DFT results

compound & symmetry & theory & result \\
\hline
Ni2PdSi4 & R-3m & r2SCAN meta-GGA & clean-limit London penetration depth (r2SCAN, with any spin-orbit correction) 39 nm; intrinsic coherence length ξ0 (r²SCAN, SOC-corrected where applicable) 2104 nm; λ⟨ω²⟩ (r2SCAN, with any SOC correction) 274 meV²; ω_log (r2SCAN, with any SOC correction) 17.5 meV \\
In4As3S & I-42m & r2SCAN meta-GGA & clean-limit London penetration depth (r2SCAN, with any spin-orbit correction) 71 nm; intrinsic coherence length ξ0 (r²SCAN, SOC-corrected where applicable) 1773 nm; electron–phonon coupling constant times mean square phonon energy 98.9 meV²; ω_log (r2SCAN, with any SOC correction) 9.1 meV \\
Zr5Si3N & P63/mcm & r2SCAN meta-GGA & clean-limit London penetration depth (r2SCAN, with any spin-orbit correction) 89 nm; intrinsic coherence length ξ0 (r²SCAN, SOC-corrected where applicable) 684 nm; λ⟨ω²⟩ (r2SCAN, with any SOC correction) 207 meV²; ω_log (r2SCAN, with any SOC correction) 13.8 meV; μ₀H_c(0 K) 4 mT \\
Sc6AsSe5 & C2/m & r2SCAN meta-GGA & clean-limit London penetration depth (r2SCAN, with any spin-orbit correction) 63 nm; intrinsic coherence length ξ0 (r²SCAN, SOC-corrected where applicable) 1257 nm; λ⟨ω²⟩ (r2SCAN, with any SOC correction) 156 meV²; ω_log (r2SCAN, with any SOC correction) 17.5 meV; clean-limit depairing current density 2.05 MA/cm² \\
Mg5Ga2 & Ibam & r2SCAN meta-GGA & clean-limit London penetration depth (r2SCAN, with any spin-orbit correction) 45 nm; intrinsic coherence length ξ0 (r²SCAN, SOC-corrected where applicable) 2998 nm; λ⟨ω²⟩ (r2SCAN, with any SOC correction) 146 meV²; ω_log (r2SCAN, with any SOC correction) 15.2 meV \\
TiGaGe & Cmcm & r2SCAN meta-GGA & clean-limit London penetration depth (r2SCAN, with any spin-orbit correction) 51 nm; intrinsic coherence length ξ0 (r²SCAN, SOC-corrected where applicable) 1131 nm; electron–phonon coupling constant times mean square phonon energy 210 meV²; ω_log (r2SCAN, with any SOC correction) 19.2 meV \\
CaF2-type CoSi2 & - & r2SCAN meta-GGA & clean-limit London penetration depth (r2SCAN, with any spin-orbit correction) 36 nm; intrinsic coherence length ξ0 (r²SCAN, SOC-corrected where applicable) 1999 nm; λ⟨ω²⟩ (r2SCAN, with any SOC correction) 438 meV²; ω_log (r2SCAN, with any SOC correction) 27.4 meV \\
ErMgAg & P-62m & r2SCAN meta-GGA & clean-limit London penetration depth (r2SCAN, with any spin-orbit correction) 59 nm; intrinsic coherence length ξ0 (r²SCAN, SOC-corrected where applicable) 1453 nm; λ⟨ω²⟩ (r2SCAN, with any SOC correction) 72 meV²; logarithmic average phonon frequency ω_log 9.2 meV \\
B27 YCu & - & r2SCAN meta-GGA & clean-limit London penetration depth (r2SCAN, with any spin-orbit correction) 76 nm; intrinsic coherence length ξ0 (r²SCAN, SOC-corrected where applicable) 1530 nm; λ⟨ω²⟩ (r2SCAN, with any SOC correction) 78 meV²; logarithmic average phonon frequency ω_log 11.9 meV \\